Computed values

NbTa2YO6 (Cmcm); G0W0@r2SCAN; calculated G₀W₀ quasiparticle band gap: 2.21 eV